DFT-r2SCAN predicts that VCrIrPt (Pmmm) has a sizes of spin moments (with spin-orbit coupling, V) of 1.16 μB, a sizes of spin moments (with spin-orbit coupling, Cr) of 2.63 μB and a net spin moment (with spin-orbit coupling) of 1.50 μB per formula unit.
DFT-r2SCAN predicts that Y<sub>2</sub>Au<sub>3</sub>Zn<sub>4</sub>Al (P-4m2) has a formation energy of -0.6 eV/atom.
r2SCAN+rVV10 gives Rb3Sc2CrTe6 (C2/m) an electron density of states mass of 2.0 m_e, an effective density of conduction states at 300 K of 7.3e+19 per cm³, a distance to the next conduction band of its spin of 0.04 eV, a distance to the conduction bottom of the other spin of 0.35 eV, a hole mass of 0.47 m_e and a hole density of states mass of 0.61 m_e.
r2SCAN+rVV10 gives CsRbAgCl<sub>4</sub> (Cmcm) an electrons per atom (filled shells, Cl 3p) of 5.6 and a band centre from the Fermi level (filled shells, Cl 3p) of -2.10 eV.
DFT-r2SCAN predicts that Co2Si3P (P-4m2) has a mean Bader charge (Co) of -0.81 e, a mean Bader charge (Si) of 0.68 e and a mean Bader charge (P) of -0.41 e.
DFT-r2SCAN predicts that Y5CoRh4 (P4/mmm) has a mean Bader charge (Y) of 1.58 e, a mean Bader charge (Co) of -1.35 e and a mean Bader charge (Rh) of -1.63 e.
r2SCAN + spin-orbit coupling gives K<sub>3</sub>GaF<sub>6</sub> (tripotassium hexafluorogallate) (R-3) a valence spin splitting of 0.00 meV, a valence spin splitting coefficient α of 0.00 eV Å, a conduction spin splitting of 0.00 meV and a conduction spin splitting coefficient α of 0.00 eV Å.
DFT-r2SCAN predicts that Sc<sub>2</sub>TiIn (Ama2) has a net magnetic moment of 0.7 μB/atom.
DFT-r2SCAN predicts that Ag<sub>3</sub>Sn<sub>4</sub> (C2/m) has a states at Fermi level with spin-orbit coupling of 0.40 per eV per atom.
DFT-r2SCAN gives BaPdCuSi<sub>2</sub> (I-4m2) a quadrupole coupling size (Pd) of 78.9 MHz, a highest NQR line (Pd) of 23.7 MHz, a field gradient Vzz (Cu) of 1.12 ×10²¹ V/m², a field gradient's asymmetry (Cu) of 0.00, a quadrupole coupling size (Cu) of 5.96 MHz and a highest NQR line (Cu) of 2.98 MHz.
DFT-r2SCAN predicts that Ba<sub>4</sub>SrAl<sub>5</sub>Ge (P-6m2) has an electrons per atom (filled shells, Ge 4p) of 4.2 and a band centre from the Fermi level (filled shells, Ge 4p) of -0.87 eV.
DFT-r2SCAN gives Pt<sub>12</sub>AgSn<sub>3</sub> (P4/mmm) an electrons per atom (filled shells, Pt 5d) of 9.0, a band centre from the Fermi level (filled shells, Pt 5d) of -3.23 eV, an electrons per atom (filled shells, Ag 4d) of 9.8, a band centre from the Fermi level (filled shells, Ag 4d) of -4.18 eV, an electrons per atom (filled shells, Sn 5s) of 1.4 and a band centre from the Fermi level (filled shells, Sn 5s) of -8.07 eV.
DFT-r2SCAN gives Ca2Pd3AgSn4 (P-4m2) an absorption of a small sphere in water (400 to 700 nm) of 36 μm²/μm³ and an absorption of a small sphere in water (700 to 1350 nm) of 4.4 μm²/μm³.
DFT-r2SCAN gives Zr<sub>6</sub>AuBi<sub>2</sub> (P-62m) a nearest neighbours (Zr–Au) of 2.75 Å and a nearest neighbours (Zr–Bi) of 3.03 Å.
DFT-r2SCAN gives Mg3In13 (P4/mmm) a reflectance (450 nm) of 90 %, a reflectance (550 nm) of 91 %, a reflectance (633 nm) of 92 % and a reflectance (650 nm) of 92 %.
DFT-r2SCAN gives NiAuAl (I4mm) a states at the Fermi level per eV per atom of its element (Ni 3d) of 0.50, a states at the Fermi level per eV per atom of its element (Au 5d) of 0.079 and a states at the Fermi level per eV per atom of its element (Al 3p) of 0.25.
DFT-r2SCAN gives Li<sub>2</sub>Ba<sub>2</sub>UO<sub>6</sub> (R-3m) a nearest neighbours (Li–O) of 1.81 Å, a nearest neighbours (U–O) of 2.08 Å and a nearest neighbours (Ba–O) of 2.85 Å.
DFT-r2SCAN predicts that Ta<sub>2</sub>VRh (P4/mmm) has a wavelength (dip in reflectance) of 400 nm and a reflectance (dip in reflectance) of 48 %.
DFT-r2SCAN gives Mg<sub>8</sub>PdIn<sub>2</sub> (Immm) a states at the Fermi level of 0.36 per eV per atom.
DFT-r2SCAN gives Ni<sub>5</sub>Cu<sub>6</sub> (C2/m) a states at the Fermi level per eV per atom of its element (Ni 3d) of 1.35 and a states at the Fermi level per eV per atom of its element (Cu 3d) of 0.18.
r2SCAN+U gives Sr2YMn2O7 (P21/m) a volume of 12 Å³/atom.
r2SCAN+rVV10 gives La<sub>2</sub>YBi<sub>3</sub> (P-3m1) a volume of 35 Å³/atom.
DFT-r2SCAN gives Ti<sub>5</sub>WZn<sub>4</sub> (P4/mmm) a net magnetic moment of 0.0 μB/atom.
DFT-HSE06 predicts that CsRhPuS3 (P21/m) has a calculated band gap of 0.0 eV.
DFT-r2SCAN gives Hf<sub>6</sub>Pt<sub>7</sub>Al<sub>16</sub> (Fm-3m) a reflectance (450 nm) of 51 %, a reflectance (550 nm) of 44 %, a reflectance (633 nm) of 46 % and a reflectance (650 nm) of 47 %.
DFT-r2SCAN predicts that Ho<sub>2</sub>Mn<sub>12</sub>P<sub>7</sub> (P-6) has a bulk modulus of 89 GPa.
r2SCAN+rVV10 shifted to the HSE06 gap gives SiH (P-3m1) a refractive index at 589 nm (across c) of 2.84 and a refractive index at 589 nm (along c) of 2.03.
DFT-r2SCAN gives Y2ScAs2 (P4/mbm) a site moments (Y) of 0.09 μB and a site moments (Sc) of 0.21 μB.
DFT-r2SCAN predicts that Cu<sub>5</sub>Zn (Amm2) has an absorption of a small sphere in water (400 to 700 nm) of 22 μm²/μm³ and an absorption of a small sphere in water (700 to 1350 nm) of 2.3 μm²/μm³.
DFT-r2SCAN predicts that Dy<sub>2</sub>Mo<sub>3</sub>Si<sub>4</sub> (P2<sub>1</sub>/c) has a volume of 17 Å³/atom.
DFT-r2SCAN predicts that Sr<sub>2</sub>Cu<sub>5</sub>Ge<sub>3</sub> (Ibam) has a permittivity at 633 nm (ε1) of -7.5 and a permittivity at 633 nm (ε2) of 13.
DFT-r2SCAN predicts that KCdPO<sub>4</sub> (Cmcm) has a formation energy of -2.2 eV/atom.